Computed values

Formula & Symmetry & Case & Theory & Remark & Result \\
\hline
amorphous Al$_{2}$O$_{3}$ sandwiched between two Pt(111) electrodes & - & O atom (bonded to 3 Al at 1.78 to 1.84 Å; 4.8 Å into the amorphous Al2O3 from the electrode's outer plane) in a stack & DFT-r2SCAN & one small model of the interface & topological (Bader) charge of O in the ground state -1.72 e; on-site electron population difference, core-hole state minus ground state, in bands within ~1 eV of E$_{F}$ 0.00 \\
TiN(001)/m-ZrO$_{2}$(010)/TiN(001) (+5.5 O/nm²) & - & O atom (bonded to 1 Ti at 1.95 Å and 2 Zr at 1.99 to 2.49 Å; 2.8 Å from the defect's centre; 2.0 Å into the monoclinic ZrO2(010) from the electrode's outer plane) at F on N's site (in the electrode's outer plane) in a stack & DFT-r2SCAN & one small model of the interface & topological (Bader) charge of O in the ground state -1.22 e; on-site electron population difference, core-hole state minus ground state, in bands within ~1 eV of E$_{F}$ 0.00 \\
(101)-oriented α-cristobalite SiO$_{2}$ with a single-silanol surface concentration of 4.9 × 10¹⁴ cm⁻² & - & surface O atom (bonded to H and Si, and to Ga of the adsorbate; 0.1 Å above the adsorbate-free surface's top heavy atom) beside intact adsorbed Ga(tBu)3, coverage 0.61 per nm² & r2SCAN on r2SCAN+rVV10 geometries & - & Q$_{Bader}$ of O (ground state) -1.49 e; QTAIM charge of O in the presence of the core hole, including the hole's charge -1.04 e \\
alpha-Al2O3 & R-3c & Si on Al's site next to Zr on Al's site, charge -2 & DFT-r2SCAN & - & O Bader charge (mean of 3 atoms, 6.1 Å from defect centre) -1.65 e \\